Simulation summary

Experiment gives CsH2PO4 (P21/m) a formation enthalpy of -374 kcal/mol, or -2.027 eV/atom (298 K). We ran r2SCAN+D4 on CsH₂PO₄ in P2₁/m and found that its formation energy from the elements is -2.0 eV atom⁻¹.
We ran PBEsol on huanzalaite (MgWO₄) and found that its polycrystalline shear modulus G is 64.7 GPa, its aggregate Young's modulus is 169 GPa, its isotropic Poisson's ratio is 0.303, its c11 is 218 GPa, its c12 is 99.9 GPa and its c13 is 99.7 GPa.
We ran BEEF-vdW on orthorhombic LaGaO₃ in Pnma and found that its c33 is 271 GPa, its c44 is 86.8 GPa and its c66 is 95.3 GPa.
We ran optB86b-vdW on spinel CdCr2O4 in Fd-3m and found that its formation energy from the elements is -1.9 eV atom⁻¹.